First-principles data

Task: estimate the r²SCAN and HSE06 result for strontium copper zirconium oxide (SrCu3Zr4O12) (Im-3).
Answer: strongest infrared line 431 cm-1, strongest infrared line's intensity 7451 km/mol, total infrared intensity 23315 km/mol and highest polar longitudinal frequency 705 cm-1

Q: What does r²SCAN+rVV10 and r²SCAN give for Pb2HgCrO6 (P-1)?
A: The strongest infrared line is 854 cm-1, the strongest infrared line's intensity is 1216 km/mol, the total infrared intensity is 6620 km/mol and the highest polar longitudinal frequency is 943 cm-1.

Q: What does PBEsol+U give for triclinic nickel(II) metavanadate?
A: The strongest infrared line is 587 cm-1, the strongest infrared line's intensity is 1359 km/mol, the total infrared intensity is 10158 km/mol and the highest polar longitudinal frequency is 1023 cm-1.

Q: What does r²SCAN give for calcium yttrium oxide (CaY2O4) (Fd-3m)?
A: The strongest infrared line is 278 cm-1, the strongest infrared line's intensity is 3137 km/mol, the total infrared intensity is 5435 km/mol and the highest polar longitudinal frequency is 588 cm-1.